{"compound": "Si(100)-p(2×2) (clean, buckled dimers)", "system": "C atom (in C3H9Si; bonded to 3 H and Si; one of 3 alike) of the adsorbed product of the step SiMe3(NMe2) → SiMe3* + NMe2*, areal coverage of 0.85 per square nanometer", "method": "r2SCAN+rVV10", "remark": "the product may have lower forms", "bond length C-H [Å]": 1.09, "bond length C-Si [Å]": 1.88, "height above the adsorbate-free surface's top heavy atom [Å]": 2.7}
{"compound": "α-cristobalite SiO2(101) with 4.9 single silanols per nm²", "system": "C atom (in C7H11HfN; bonded to H, 2 C and Hf; one of 5 alike) of the adsorbed product of the step O-Hf(C5H5)(NMe2)2* + H → O-Hf(C5H5)(NMe2)* + HNMe2 (earlier: HfCp(NMe2)3 binds at O-H and loses NMe2 as HNMe2), coverage 0.61 per nm²", "method": "r2SCAN+rVV10", "remark": "the product may have lower forms", "bond length C-H [Å]": 1.08, "shortest bond length C-C [Å]": 1.42, "longest bond length C-C [Å]": 1.43, "bond length C-Hf [Å]": 2.40, "height above the adsorbate-free surface's top heavy atom [Å]": 3.3}
{"compound": "hydroxylated monoclinic HfO2 (-111) facet with 2.3 terminal OH and 2.3 μ-OH groups per nm²", "system": "C atom (bonded to H and 2 C; one of 4 alike) of intact adsorbed benzotriazole, areal coverage of 0.76 per square nanometer", "method": "r2SCAN+rVV10", "bond length C-H [Å]": 1.08, "shortest bond length C-C [Å]": 1.38, "longest bond length C-C [Å]": 1.40, "height above the adsorbate-free surface's top heavy atom [Å]": 3.9}
{"compound": "bare (110)-oriented tungsten surface", "system": "C atom (in C4H10AlO; bonded to H, O and 2 C) of reacted AlMe2(OiPr) (split into C4H10AlO (on W) and CH3 (on W)), areal coverage of 0.88 per square nanometer", "method": "r2SCAN+rVV10", "remark": "other products may be lower", "bond length C-H [Å]": 1.10, "bond length C-O [Å]": 1.45, "bond length C-C [Å]": 1.51, "height above the adsorbate-free surface's top heavy atom [Å]": 3.4}